{"formula": "HfTa2Nb5", "sg": "R3m", "xc": "anisotropic Eliashberg theory in r2SCAN", "anisotropic Eliashberg Tc (r2SCAN) [K]": 11.8}
{"formula": "Mo₄TcGeB₂", "sg": "I4/mcm", "xc": "anisotropic Eliashberg theory in r2SCAN", "anisotropic Eliashberg Tc (r2SCAN) [K]": 16.0}
{"formula": "Ni₅Be₄Si₄", "sg": "P4̄3m", "xc": "anisotropic Eliashberg theory in r2SCAN", "anisotropic Eliashberg Tc (r2SCAN) [K]": 6.9}
{"formula": "full-Heusler YPd₂Sn", "lab value": "superconducting temperature 4.92 K (D0_3 (BiF3 type))", "xc": "anisotropic Eliashberg theory in r2SCAN", "anisotropic Eliashberg Tc (r2SCAN) [K]": 6.4}
{"formula": "Ta₃B₂S₃", "sg": "P3m1", "xc": "anisotropic Eliashberg theory in r2SCAN", "anisotropic Eliashberg Tc (r2SCAN) [K]": 0.2}
{"formula": "Ho₄Sb₃", "sg": "I4/mmm", "xc": "anisotropic Eliashberg theory in r2SCAN", "anisotropic Eliashberg Tc (r2SCAN) [K]": 0.8}
{"formula": "Sc₃TcC₄", "sg": "Immm", "xc": "anisotropic Eliashberg theory in r2SCAN", "anisotropic Eliashberg Tc (r2SCAN) [K]": 1.2}
{"formula": "V₆GeAs", "sg": "Pm3̄", "xc": "anisotropic Eliashberg theory in r2SCAN", "anisotropic Eliashberg Tc (r2SCAN) [K]": 14.3}
{"formula": "Nb₄C₃O₂", "sg": "R3̄m", "xc": "anisotropic Eliashberg theory in r2SCAN", "anisotropic Eliashberg Tc (r2SCAN) [K]": 28.6}
{"formula": "Zr₆TiN₆H₂", "sg": "R3̄m", "xc": "anisotropic Eliashberg theory in r2SCAN", "anisotropic Eliashberg Tc (r2SCAN) [K]": 0.1}
{"formula": "Nb6MoB8C3", "sg": "P-3m1", "xc": "anisotropic Eliashberg theory in r2SCAN", "anisotropic Eliashberg Tc (r2SCAN) [K]": 8.6}
{"formula": "Ti₂Pt₉Sn", "sg": "P4/mmm", "xc": "anisotropic Eliashberg theory in r2SCAN", "anisotropic Eliashberg Tc (r2SCAN) [K]": 0.0}
{"formula": "TmMgGa", "sg": "P6̄2m", "xc": "anisotropic Eliashberg theory in r2SCAN", "anisotropic Eliashberg Tc (r2SCAN) [K]": 0.0}
{"formula": "MgMo₂N₃", "sg": "P6₃/mmc", "xc": "anisotropic Eliashberg theory in r2SCAN", "anisotropic Eliashberg Tc (r2SCAN) [K]": 0.6}
{"formula": "MgInSe₂", "sg": "P4/mmm", "xc": "anisotropic Eliashberg theory in r2SCAN", "anisotropic Eliashberg Tc (r2SCAN) [K]": 3.6}
{"formula": "Ti₂InN MAX phase", "lab value": "superconducting temperature 7.3 K (Cr2AlC type, polycrystal, resistivity)", "xc": "anisotropic Eliashberg theory in r2SCAN", "anisotropic Eliashberg Tc (r2SCAN) [K]": 1.9}
{"formula": "Ni₃H₂Se", "sg": "I4/mmm", "xc": "anisotropic Eliashberg theory in r2SCAN", "anisotropic Eliashberg Tc (r2SCAN) [K]": 0.6}
{"formula": "HfTi₂TaN₄", "sg": "I4/mmm", "xc": "anisotropic Eliashberg theory in r2SCAN", "anisotropic Eliashberg Tc (r2SCAN) [K]": 23.7}
{"formula": "TiNbC2", "sg": "R-3m", "xc": "anisotropic Eliashberg theory in r2SCAN", "anisotropic Eliashberg Tc (r2SCAN) [K]": 5.4}
{"formula": "Ho8Th", "sg": "I4/mmm", "xc": "anisotropic Eliashberg theory in r2SCAN", "anisotropic Eliashberg Tc (r2SCAN) [K]": 4.4}
{"formula": "TlBaCu₄Se₄", "sg": "Cmmm", "xc": "anisotropic Eliashberg theory in r2SCAN", "anisotropic Eliashberg Tc (r2SCAN) [K]": 0.0}
{"formula": "Sr₂Pt₂Au", "sg": "Immm", "xc": "anisotropic Eliashberg theory in r2SCAN", "anisotropic Eliashberg Tc (r2SCAN) [K]": 0.0}
{"formula": "AcCd2", "sg": "Imma", "xc": "anisotropic Eliashberg theory in r2SCAN", "anisotropic Eliashberg Tc (r2SCAN) [K]": 2.1}
{"formula": "Ag₇TlSe", "sg": "P4/nmm", "xc": "anisotropic Eliashberg theory in r2SCAN", "anisotropic Eliashberg Tc (r2SCAN) [K]": 0.1}
{"formula": "Sc₂VMoC₄", "sg": "P6₃/mmc", "xc": "anisotropic Eliashberg theory in r2SCAN", "anisotropic Eliashberg Tc (r2SCAN) [K]": 10.9}
{"formula": "Ti₂Mo₂In", "sg": "I4/mmm", "xc": "anisotropic Eliashberg theory in r2SCAN", "anisotropic Eliashberg Tc (r2SCAN) [K]": 0.6}
{"formula": "NdTh", "sg": "R3̄m", "xc": "anisotropic Eliashberg theory in r2SCAN", "anisotropic Eliashberg Tc (r2SCAN) [K]": 5.5}
{"formula": "Nb3C2H", "sg": "Immm", "xc": "anisotropic Eliashberg theory in r2SCAN", "anisotropic Eliashberg Tc (r2SCAN) [K]": 0.2}
{"formula": "Sc₈O₇N", "sg": "Fm3̄m", "xc": "anisotropic Eliashberg theory in r2SCAN", "anisotropic Eliashberg Tc (r2SCAN) [K]": 4.0}
{"formula": "ZrNb5C5", "sg": "C2/m", "xc": "anisotropic Eliashberg theory in r2SCAN", "anisotropic Eliashberg Tc (r2SCAN) [K]": 2.1}
{"formula": "Mo₃CH₂", "sg": "Immm", "xc": "anisotropic Eliashberg theory in r2SCAN", "anisotropic Eliashberg Tc (r2SCAN) [K]": 9.0}
{"formula": "TaNb₃C₄", "sg": "Pm3̄m", "xc": "anisotropic Eliashberg theory in r2SCAN", "anisotropic Eliashberg Tc (r2SCAN) [K]": 15.3}